Calculated properties

1. monoclinic IrSiTe (P2₁/c): PBEsol volume 19.0 Å³/atom
2. tetragonal Y₂Si₂O₇ (P4₃2₁2): PBEsol elastic Debye temperature 575.5 K
3. Pt3Ni5 (P4/mmm), (110) surface, 7.5 Å film: HSE06 computed band gap 0.00 eV
4. trigonal In₂AlPAs₂ (P3̄m1), neutral P interstitial, supercell size: 24 atoms, reference: pure elements: LAK (remark: doubtful: it includes the strain energy of another functional's geometry) defect formation energy 0.52 eV
5. ScMoC2 (P63/mmc): mBEEF density of states within about 0.2 eV of the Fermi level 0.616 states/eV per atom
6. orthorhombic V₅Si (Cmmm): r2SCAN+D3(BJ) energy of formation -0.30 eV/atom
7. monoclinic NaBaScSi₂O₇ (P2₁/m), H-on-O substitution (site 1 of 5), 1 out of 14: SCAN+rVV10 net spin moment of the cell 1 μB, largest spin moment on one atom 0.211 μB
8. cubic ZrRhAs (F4̄3m), neutral Rh interstitial, 24-site supercell: mBJ net spin moment of the cell 1 μB, largest spin moment on one atom 0.530 μB
9. monoclinic Ti₅MnIr₆ (P2/m): MACE-MPA-0 (machine-learned potential) (remark: not the ground state) volume 14.8 Å³/atom
10. Hf6CuTe2, (10-10) film, about 13 Å thick (on the ordered crystal's own axes), with Sn for the outermost Hf: HISS (remark: doubtful: this k-mesh is coarse for a metal) work function 4.46 eV
11. Nb3W4 (R-3m): PET-MAD-S 1.6 (machine-learned potential) volume 16.8 Å³/atom
12. (101) tetragonal Mg₂NbPd₃ surface (P4/mmm), t_film = 14.1 Å: r2SCAN mean distance to the nearest neighbour 2.694 Å, distance between the film's outermost nuclei 13.31 Å, shortest distance between two atoms 2.644 Å